DFT results

Crystal, Space group, System, Method, Remark, Result
gas-phase ligand-exchange TS for SiH3N(CH3)2 + TiCl4 → SiH2ClN(CH3)2 + TiHCl3, -, singlet pathway, ωB97X-D3(BJ), -, Si-H distance (breaking bond) 1.64 Å; Si-H Mayer bond order (breaking bond) 0.52; Ti-Cl distance (breaking bond) 2.52 Å; Ti-Cl Mayer bond order (breaking bond) 0.53; Si-Cl distance (forming bond) 2.28 Å; Si-Cl Mayer bond order (forming bond) 0.73
"AlN(10-10), with one NH2 on each top Al and one H on each top N", -, "reaction N-AlMe(OiPr)* + N2H4 → N-Al(OiPr)(NHNH2)* + CH4 (co-reactant's ligand exchange; following N-H* + AlMe2(OiPr) → N-AlMe(OiPr)* + CH4; the grafted Al is bonded to one N and one NH2 of the surface), 0.93 nm² cell", transition-state theory on r2SCAN+rVV10, this method missed its lab check on barriers; a higher saddle may lie on the way; a lower path may exist, "log10 of the rate of crossing the barrier in s⁻¹ (from the gas at 1 Torr, per free site, 100 °C) -11.7; log10 of the rate of crossing the barrier in s⁻¹ (from the gas at 1 Torr, per free site, 200 °C) -8.8; log10 of the rate of crossing the barrier in s⁻¹ (from the gas at 1 Torr, per free site, 300 °C) -6.8; log10 of the rate of crossing the barrier in s⁻¹ (from the gas at 1 Torr, per free site, 400 °C) -5.4; log10 of the rate constant of crossing the barrier in s⁻¹ (from the adsorbed state, 100 °C) -7.8; log10 of the rate constant of crossing the barrier in s⁻¹ (from the adsorbed state, 200 °C) -3.5"
a free-standing (111) film of 6 cation layers cut from monoclinic (P21/c) Hf0.5Zr0.5O2, -, "Hf and Zr in alternate planes, bare, doped with 1 Si for Hf per 49 Å² cell, dopants in the middle layers", r2SCAN+rVV10, not checked against measurements; the k-mesh can miss a band edge, ionisation energy (face with the higher vacuum level) 7.15 eV; ionisation energy (face with the lower vacuum level) 6.71 eV; electron affinity (face with the higher vacuum level) 3.23 eV; electron affinity (face with the lower vacuum level) 2.79 eV; calculated band gap (counting any surface states) 3.92 eV
O interstitial near the Si(001) interface with HfO2, -, "0.9 Å into the amorphous HfO2 from interface 2, the lower (001) face of Si against HfO2, bonded to 1 Hf + 1 Si at charge 0, bonded to 1 Hf + 1 Si at charge -2, Fermi level at the VBM of Si, against O2 molecules", r2SCAN, one site in one model; its rebonding leaves an atom further out short of a bond; not checked against measurements, formation energy (charge -1) -0.93 eV
a-Si3N4 with 4.3 NH2/nm² and 4.3 NH/nm², -, "etch step (*N)2(*NH)SiF + HF(g) + NH3(g) → (*N)(*NH)SiF2 + *NH + NH3(g) (HF breaking the Si-N back bond (to *N), with NH3 as the proton's relay), attack on the 1.78 Å bond of the Si with pre-reaction bonds to F (1.61 Å) and N (1.70, 1.78, 1.82 Å), in a cell of 1.16 nm²", RPBE//r2SCAN+rVV10, "not checked against measurements; a better way to the gas may need less; its edge-sharing tetrahedra may be unusually reactive; one patch of a glass that a learned potential made; one site of one small amorphous model; other bonds change too; the surface is metastable, as it has a lower form", desorption energy of the gaseous product -0.14 eV
O_i near the a-ZrO2/a-Al2O3 interface, -, "4.3 Å into the amorphous ZrO2 from interface 1, bonded to 1 O + 2 Zr at charge +2, bonded to 3 Zr at charge -2, Fermi level at the VBM of amorphous ZrO2, against O2 molecules", HSE06, one site in one model; not checked against measurements, formation energy (charge 0) 0.53 eV; formation energy (charge -1) 3.15 eV
β-Ga2O3, C2/m, "(Fe_{Ga} + H_{i}) complex, Ga site type: 6 × O at mean 2.00 Å, spin polarization 4 μB at q = +2 and 5 μB at q = +1", r2SCAN, the pair isn't bound at some charges; this method missed its lab check, transition level above valence band (+2/+1) 0.16 eV; transition level below conduction band (+2/+1) 2.86 eV
ordered Hf0.5Zr0.5O2, Pc, "(Y_{Hf} + Y_{Zr}) complex, polar orthorhombic phase, Hf and Zr in alternate (001) planes, charge -1, spin 1/2, about C1 symmetry, nucleus: Y with 8 O at 2.15 to 2.98 Å, part of the defect, 2.38 Å from the atom with the most spin", DD-PBE0 on HSE06 geometries, this charge is never the stable one; the isotropic part lacks core polarization, isotropic ⁸⁹Y hyperfine coupling a 0.95 MHz; axial ⁸⁹Y hyperfine coupling b (A∥ = a + 2b) -0.60 MHz
hexagonal La2O3, -, "(Hf_{La} + N_{O}) complex, charge +1, spin 1/2, on the O site with 6 La at a mean 2.73 Å, about C1 symmetry, nucleus: La with 6 O at 2.36 to 2.71 Å and 1 N at 2.75 Å, 2.75 Å from the atom with the most spin", HSE06, this charge is never the stable one, net spin on the atom (in its Voronoi cell) -0.002 electrons; net d spin on the atom (in its PAW sphere) -0.002 electrons
Ge–Si bond cleavage in GeH(SiH3)(OH)-SiH3 (a cluster model of SiGe) by aqueous F⁻ in the presence of NH4⁺, -, "direct reaction with 1 M pre-associated etchant without forming an adduct, 3 extra explicit solvent waters", ωB97M-V/SMD//B3LYP-D4, "this method missed its lab check; no saddle was found, so a constrained structure stands in for it", "Gibbs energy of the first transition state relative to the separated reactants (Ge-F forms and Ge-Si breaks, 25 °C) 135.3 kJ/mol"
zinc-blende SZn, -, Pt_{i} defect, r2SCAN with HSE06 band edges, a lower state may be missing, zero phonon line (electron capture at charge +1) 2.51 eV; relaxation energy (electron capture at charge +1) 0.31 eV; mean phonon energy (electron capture at charge +1) 34 meV; lower bound on the Huang Rhys factor (electron capture at charge +1) 9.1; classical barrier to nonradiative capture (electron capture at charge +1) 3.88 eV; emission width at 300 K (electron capture at charge +1) 0.32 eV
amorphous In-Zn oxide (In:Zn = 1:5), -, "Zn atom (bonded to 4 O at 1.90 to 2.02 Å), defect-free, quenched sample 6", r2SCAN with semicore states, such values missed their lab check; a learned potential made the glass, quadrupole coupling C_Q of ⁶⁷Zn 20.6 MHz
amorphous In-Ga oxide (In:Ga = 1:1), -, "O atom (bonded to 3 In; 2.76 Å from the defect) at interstitial H (charge -1; as a hydroxyl; nearest metals Ga at 2.3 Å, In at 2.6 Å, In at 2.7 Å, Ga at 2.7 Å and Ga at 2.7 Å)", r2SCAN, "not checked against measurements; a learned potential made the glass; metals trap two of the electrons, and in HSE06 such forms are almost never as stable as charge +1; includes a lasting rearrangement of the glass; without the cell's charged background, about 0.2 eV higher per unit of positive charge; with the core hole its sign may differ", initial-state O 1s binding-energy shift (relative to its element's mean in the defect-free film) -0.34 eV; initial-state O 1s binding-energy shift (relative to the same atom without the defect) 0.06 eV
a-In-Ga-O (cation ratio In:Ga = 1:5), -, "Ga atom (bonded to 5 O; 3.52 Å from the defect) at an O vacancy (charge 0; the missing O was bonded to 3 Ga; nearest metals Ga at 1.7 Å, Ga at 2.2 Å, Ga at 2.2 Å, Ga at 3.4 Å and Ga at 3.5 Å)", r2SCAN, such values missed their lab check; a learned potential made the glass; includes a lasting rearrangement of the glass, quadrupole coupling C_Q of ⁷¹Ga 12.5 MHz; field-gradient asymmetry η 0.75
amorphous In-Ga-Zn oxide (In:Ga:Zn = 1:2:1), -, "O atom (bonded to 2 In and 1 Ga; 2.10 Å from the defect) at interstitial H (charge -1; as a hydroxyl; nearest metals Ga at 2.5 Å, Ga at 2.5 Å, Ga at 2.8 Å, In at 2.8 Å and In at 3.0 Å)", LAK on r2SCAN geometries, "such values missed their lab check; a learned potential made the glass; it may ionize in a larger cell; metals trap two of the electrons, and in HSE06 such forms are almost never as stable as charge +1; includes a lasting rearrangement of the glass; the sign means little, as η is near 1", quadrupole coupling C_Q of ¹⁷O -4.62 MHz
amorphous Ga-Zn oxide (Ga:Zn = 2:1), -, "Ga atom (with a share of the trapped electrons; neighbours O at 1.88, 1.99, 2.09 and 2.12 Å; nearest metal Ga at 2.52 Å; 2.5 Å from the defect) at interstitial H (charge -1; as a hydroxyl; nearest metals Ga at 2.4 Å, Ga at 2.5 Å, Ga at 2.6 Å, Ga at 2.8 Å and Zn at 3.0 Å)", r2SCAN, a learned potential made the glass; metals trap two of the electrons; includes a lasting rearrangement of the glass, gain of s electrons in the atom's sphere (relative to the same atom without the defect) 0.06